{"compound": "elementary step *Co(CH₃NC(CH₃)NCH₂)(Me-amd) → *Co(Me-amd) + *CH₃NC(CH₃)NCH₂ over Co/Si-terminated CoSi(100)", "system": "Me-amd: N,N'-dimethylacetamidinate", "method": "r2SCAN+rVV10//rev-vdW-DF2", "remark": "this method puts whole depositions too far uphill; the energy of spin polarization is rev-vdW-DF2's; the slab's lower magnetic state isn't used", "energy of reaction with all species adsorbed separately [eV]": 0.12}
{"compound": "(110) surface of molybdenum with a 2×1 superstructure of oxygen in threefold hollows at half-monolayer coverage", "system": "C atom (bonded to H, C and N; one of 2 alike) of intact adsorbed 1,3-dimethylimidazol-2-ylidene, at a coverage of 0.89/nm²", "method": "PBEsol ΔSCF on r2SCAN+rVV10 geometries", "remark": "not checked against measurements", "core-level C 1s binding-energy shift (relative to C bonded to H, C and N in gaseous IMe, after adding the adsorbate-free surface's work function) [eV]": -0.01}
{"compound": "gas-phase reaction Zn(iPrCp)2 → Zn(iPrCp) + iPrCp", "method": "ωB97M(2)//PBE0-D3(BJ)", "remark": "not checked against measurements", "bond dissociation enthalpy at 298 K [kJ/mol]": 254.7}
{"compound": "LiAl₃", "space_group": "#221", "system": "stoichiometric composition", "method": "PBEsol + transition-state theory with r2SCAN vibrations", "remark": "the same calculation in r2SCAN missed its lab check on diffusion in compounds; a lower path may exist", "Arrhenius activation energy of the Li net-transport diffusion coefficient (not the tracer one) at 300 °C [eV]": 1.87, "log₁₀ of the Li diffusivity for net mass transport (not the tracer diffusivity) in cm²/s at 100 °C": -25.0, "log₁₀ of the Li diffusivity for net mass transport (not the tracer diffusivity) in cm²/s at 300 °C": -16.2, "log₁₀ of the Li diffusivity for net mass transport (not the tracer diffusivity) in cm²/s at 400 °C": -13.7}